We ran r2SCAN meta-GGA on MnPt(CN)2 (No. 63) and found that its maximum magnetic moment on an individual atom is 4.02 μ_B, its μ0M is 0.00 T, its absolute value of the spin polarization at EF is 0.0 % and its ferromagnetic stabilization energy relative to the lowest competing magnetic order is -64 meV per magnetic atom.